second transition state in the aqueous cleavage of the Si-O bond of SiF3-OGa(OH)2(H2O) (a cluster model of a silicate of Ga) by HF with H3O⁺, 3 further explicit waters, etchant at 1 mol/L, its parts already together, associative path; at this point: 2 H transfers by B3LYP-D4/C-PCM → length of the Si–O bond to the leaving group 1.646 angstrom, abs(ν_imag) 497 1/cm
clean GaAs (110) facet, reaction GaCl3(g) → GaCl2* + Cl* (dissociative adsorption; GaCl2 goes to the Ga atom and Cl to the As atom) at two top atoms that face each other across a trough (bare Ga and bare As), 1.35 nm² supercell by HSE06-D3(BJ)//r²SCAN+rVV10 (remark: not checked against measurements) → adsorption energy before reaction, E(adsorbed) − E(separated) -2.49 eV, energy of reaction, from isolated reactants to product -0.82 eV
a-In–Ga–Zn–O with cation ratio In:Ga:Zn = 3:2:1, O atom (bonded to 2 Ga and 1 Zn; 3.43 Å from the defect) at interstitial H (charge -1; as a hydroxyl; nearest metals Ga at 2.5 Å, Ga at 2.6 Å, Ga at 2.6 Å, In at 2.8 Å and In at 2.8 Å) by DFT (r2SCAN) (remark: such values missed their lab check; a learned potential made the glass; it may ionize in a larger cell; metals trap two of the electrons, and in HSE06 such forms are almost never as stable as charge +1; includes a lasting rearrangement of the glass; the sign means little, as η is near 1) → C_Q (e²qQ/h) of ¹⁷O 4.70 MHz, ηQ 0.94
dissociation step *IrH(PF₃)₄ → *IrH(PF₃)₃ + *PF₃ on P/Ir(111) with 5.0 P atoms per nm² already on the surface, supercell area of 1.61 nm² by r²SCAN+rVV10//rev-vdW-DF2 (remark: this method puts whole depositions too far uphill; the surface itself rearranges; the layer rearranges into a higher form than its reference, and a lower one may exist) → ΔE of reaction with adsorbates at infinite separation -1.50 eV
bare (0001)-oriented ruthenium surface, C atom (bonded to 2 H and 2 C; one of 2 alike) of intact adsorbed (benzene)(1,3-cyclohexadiene)ruthenium, adsorbed at a surface density of 0.99 × 10¹⁴ per cm² by r²SCAN on r²SCAN+rVV10 geometries (remark: partly dissociated, with a bond stretched by over 18%; the hole is probably overscreened in this small cell; a charge-transfer final state, so the main line may lie higher) → Bader charge on core-ionised C, counting the hole's positive charge -1.04 e, gain in QTAIM electron population of the adsorbate due to the core hole (exaggerates the charge transfer) 0.83
CH₃OH* → CH₃O* + H* on Rh(111) at an hfac precoverage of 1.3 nm⁻², 1.57 nm² cell, hfac: hexafluoroacetylacetonate by harmonic transition-state theory on RPBE//rev-vdW-DF2 (remark: the barrier may be too high, as the path starts above the reactants' lowest state; any barrier to entering the layer is left out) → log10 of the reactive uptake coefficient at 300 °C, excluding site blocking by the layer -10.7
SiH(GeH₃)(OH)-H + H2O (aqueous Si-H cleavage, SiGe cluster model), model with 3 extra explicit waters, reacting associatively in pure water by PBE0-D3(BJ)/SMD//B3LYP-D4 (remark: this method missed its lab check) → complexation free energy at 25 °C (reactant complex minus separated reactants) 10.6 kJ mol⁻¹, Gibbs activation energy ΔG‡ of TS1 measured from the separate reactants (2 H transfers with formation of the Si-O bond, 25 °C) 78.6 kJ mol⁻¹, relative Gibbs energy of the intermediate adduct (25 °C, separated reactants taken as zero) 78.2 kJ mol⁻¹, ΔG‡ of TS2 (Si–H scission with H transfer, 25 °C) measured from the separated reactants 93.8 kJ mol⁻¹, relative Gibbs energy of the post-reaction complex (25 °C, separated reactants as zero) -63.9 kJ mol⁻¹
SiO₂(101) surface in the α-cristobalite phase with a silanol number of 4.9 OH/nm² (single silanols), etch step (*O)2(*S)SiF + H(g) → (*O)2SiHF + *S• (H• breaking the Si-S back bond, from the Si side; S in place of one of the site's O neighbours), cell area 1.63 nm² by rev-vdW-DF2//r²SCAN+rVV10 (remark: not checked against measurements) → E_ads = E(surface + reactant) − E(surface) − E(reactant) -0.08 eV, ΔE_rxn from isolated reactants to product 0.05 eV